Calculated properties

With DFT (r2SCAN), we obtain for the (210) facet of AlCuNi$_{2}$ in Fm$\bar{3}$m a surface energy γ of 2.26 J m⁻².